DFT results

1. van der Waals stack of 3 MoS2 monolayers arranged as AbA/BcB/CbC, sites lettered from the bottom, anions in capitals: rev-vdW-DF2 with spin-orbit coupling (remark: not checked against measurements) mean electrostatic potential at the atomic positions in layer 2 referenced to that in layer 1 (bottom layer counted first) -53.0 mV, mean electrostatic potential at the atomic positions in layer 3 referenced to that in layer 2 (bottom layer counted first) -10.2 mV
2. 5-layer stack of WSe2 in AbA BcB CaC BcB CaC stacking, sites lettered from the bottom, anions in capitals: optB86b-vdW (remark: not checked against measurements) mean electrostatic potential at the atomic positions in layer 2 referenced to that in layer 1 (bottom layer counted first) -41.1 mV, mean electrostatic potential at the atomic positions in layer 3 referenced to that in layer 2 (bottom layer counted first) -49.1 mV, mean electrostatic potential at the atomic positions in layer 4 referenced to that in layer 3 (bottom layer counted first) 47.5 mV, mean electrostatic potential at the atomic positions in layer 5 referenced to that in layer 4 (bottom layer counted first) -57.2 mV